First-principles data

formula & space group & case & theory & remark & result \\
\hline
RuO2 & Pa-3 & Ca substituting for Ru, 1 in 8 & r²SCAN+D3(BJ)-ATM & - & D(E) averaged from about 0.4 eV below to about 0.4 eV above E$_F$ 0.585 states/eV per atom \\
TaSi2 & P3212 & Pt substituting for Si, 1 in 18 & PBEsol & - & D(E) averaged from about 0.4 eV below to about 0.4 eV above E$_F$ 0.316 states/eV per atom \\
orthorhombic Au$_3$Cu$_{12}$Zn$_{11}$Ag & Fmm2 & - & HSE06 & doubtful & D(E) averaged from about 0.4 eV below to about 0.4 eV above E$_F$ 0.244 states/eV per atom \\
monoclinic PtPdV$_6$Si$_4$ & Pm & - & HSE06 & - & D(E) averaged from about 0.4 eV below to about 0.4 eV above E$_F$ 0.427 states/eV per atom \\
hexagonal Au$_6$AgSn & P$\bar{6}$m2 & neutral hydrogen at an interstitial site, 24-atom supercell & r²SCAN+SOC & - & D(E) averaged from about 0.4 eV below to about 0.4 eV above E$_F$ 0.278 states/eV per atom \\
famatinite Cu$_3$SbS$_4$ & I$\bar{4}$2m & lithium at the antimony position, 1 out of 4 & vdW-DF3-opt2 & - & D(E) averaged from about 0.4 eV below to about 0.4 eV above E$_F$ 0.502 states/eV per atom \\
orthorhombic Sc$_6$IrAg$_5$ & Cmmm & - & HSE06 & - & D(E) averaged from about 0.4 eV below to about 0.4 eV above E$_F$ 0.553 states/eV per atom \\
monoclinic InGaAlN$_2$P & C2 & - & LDA & - & D(E) averaged from about 0.4 eV below to about 0.4 eV above E$_F$ 0.066 states/eV per atom \\
rhombohedral Ti$_2$Co$_3$Ni & R$\bar{3}$m & - & HSE12 & doubtful: the cells may be in different spin or electronic states, so their differences needn't come from the stated change & D(E) averaged from about 0.4 eV below to about 0.4 eV above E$_F$ 0.744 states/eV per atom \\
tetragonal TaMo$_2$CrN$_2$ & P4mm & oxygen at the nitrogen position (next to 4 Cr, 1 Mo and 1 Ta), 1 out of 8 & PBEsol & - & D(E) averaged from about 0.4 eV below to about 0.4 eV above E$_F$ 0.486 states/eV per atom; spin polarization around the Fermi energy 26.53 %; net magnetic moment of the simulation cell (spin only) 7.214 μB; largest local magnetic moment (spin contribution) 1.911 μB \\
tetragonal VW$_2$Ge$_3$Si$_3$ & I4mm & indium at the germanium position (next to 1 Ge, 4 Si, 1 V and 4 W), 1 out of 12 & PBEsol & - & D(E) averaged from about 0.4 eV below to about 0.4 eV above E$_F$ 0.304 states/eV per atom \\
monoclinic HfTi$_2$Ni$_2$Si$_3$ & Pm & neutral antisite hafnium on the nickel sublattice (3-fold site), 32-atom supercell & BEEF-vdW & - & D(E) averaged from about 0.4 eV below to about 0.4 eV above E$_F$ 0.725 states/eV per atom \\
BaMg2PtAu & I4mm & neutral Pt-on-Au antisite, 25-atom cell & HSE06 & - & D(E) averaged from about 0.4 eV below to about 0.4 eV above E$_F$ 0.343 states/eV per atom \\
trigonal Co$_6$NiCu$_3$ & P3m1 & manganese at the copper position (site 2 of 3), doped with 16.7% manganese & HSE06 & - & D(E) averaged from about 0.4 eV below to about 0.4 eV above E$_F$ 0.332 states/eV per atom; spin polarization around the Fermi energy -30.04 %; net magnetic moment of the simulation cell (spin only) 29.19 μB; largest local magnetic moment (spin contribution) 3.906 μB \\
trigonal InAl$_3$N$_3$P & P3m1 & - & HSE06 & - & D(E) averaged from about 0.4 eV below to about 0.4 eV above E$_F$ 0.044 states/eV per atom \\
orthorhombic CaCu$_2$O$_3$ & Pmmn & - & HSEsol & - & D(E) averaged from about 0.4 eV below to about 0.4 eV above E$_F$ 0.173 states/eV per atom \\
CsCl-type TiRu & - & copper at the titanium position, doped with 6.25% copper & PBEsol & - & D(E) averaged from about 0.4 eV below to about 0.4 eV above E$_F$ 0.380 states/eV per atom \\
cubic Mg$_2$NiAg & Fm$\bar{3}$m & copper at the silver position, 1 out of 8 & LDA (VWN) & - & D(E) averaged from about 0.4 eV below to about 0.4 eV above E$_F$ 0.422 states/eV per atom \\
hexagonal YCu$_3$Al$_2$ & P6/mmm & neutral antisite copper on the aluminum sublattice, 36-atom supercell & HSE06 & - & D(E) averaged from about 0.4 eV below to about 0.4 eV above E$_F$ 0.377 states/eV per atom \\
trigonal Nb$_2$TiSiC$_4$ & P3m1 & bismuth at the niobium position (site 2 of 2), 1 out of 8 & WC & - & D(E) averaged from about 0.4 eV below to about 0.4 eV above E$_F$ 0.413 states/eV per atom \\
Sn2GeSi11 & P1 & In substituting for Sn (next to 2 Si and 2 Sn), 1 in 4 & PBEsol & - & D(E) averaged from about 0.4 eV below to about 0.4 eV above E$_F$ 0.092 states/eV per atom \\
tetragonal Ru$_2$Al$_3$ & I4/mmm & platinum at the ruthenium position, 1 out of 10 & r²SCAN+SOC & - & D(E) averaged from about 0.4 eV below to about 0.4 eV above E$_F$ 0.213 states/eV per atom \\
rhombohedral Zr$_8$C$_5$N$_3$ & R$\bar{3}$m & phosphorus at the carbon position (site 1 of 3), doped with 10% phosphorus & HSE06 & - & D(E) averaged from about 0.4 eV below to about 0.4 eV above E$_F$ 0.202 states/eV per atom \\
hexagonal La$_5$Sn$_3$O & P6$_3$/mcm & bismuth at the tin position, 1 out of 12 & HSE06 & - & D(E) averaged from about 0.4 eV below to about 0.4 eV above E$_F$ 0.431 states/eV per atom \\
monoclinic Ca$_2$Pd$_2$Cu & C2/m & platinum at the palladium position, 1 out of 12 & r²SCAN+rVV10 & - & D(E) averaged from about 0.4 eV below to about 0.4 eV above E$_F$ 0.336 states/eV per atom \\
MgLaSi2 & I41/amd & Hf substituting for La, 1 in 8 & PBEsol & - & D(E) averaged from about 0.4 eV below to about 0.4 eV above E$_F$ 0.306 states/eV per atom \\
monoclinic Y$_6$C$_3$Se$_2$ & C2/m & neutral vacancy on the carbon sublattice (site 2 of 2), 33-atom supercell & PBEsol & - & D(E) averaged from about 0.4 eV below to about 0.4 eV above E$_F$ 0.473 states/eV per atom \\
SrAg3Ga4 & P4/mmm & - & LDA & - & D(E) averaged from about 0.4 eV below to about 0.4 eV above E$_F$ 0.399 states/eV per atom \\
tetragonal Ca$_6$LaTe$_8$ & I4/mmm & neutral interstitial tellurium, 30-atom supercell & r²SCAN+SOC & doubtful: a missing or small moment may come from starting with too little spin, or none & D(E) averaged from about 0.4 eV below to about 0.4 eV above E$_F$ 0.139 states/eV per atom \\
ZrTiSn2S8 & P2/m & Cl substituting for S (next to 2 Sn and 1 Ti), 1 in 16 & r²SCAN+D3(BJ) & - & D(E) averaged from about 0.4 eV below to about 0.4 eV above E$_F$ 0.154 states/eV per atom \\
rhombohedral LaPdAg$_2$In$_4$ & R$\bar{3}$m & neutral vacancy on the indium sublattice (4-fold site), 32-atom supercell & r²SCAN+D3(BJ)-ATM & - & D(E) averaged from about 0.4 eV below to about 0.4 eV above E$_F$ 0.422 states/eV per atom \\
hexagonal Ti$_6$CuGa$_2$ & P$\bar{6}$2m & neutral vacancy on the titanium sublattice (13-fold site), 27-atom supercell & r2SCAN & - & D(E) averaged from about 0.4 eV below to about 0.4 eV above E$_F$ 1.019 states/eV per atom \\